Q: What does MACE-MPA-0 (machine-learned potential) give for the Ru-Co compound Ru$_{7}$Co (Fm-3m, cubic)?
A: The frequency of the lowest Γ-point optical mode (negative values denote imaginary frequencies) is 80.47 cm⁻¹.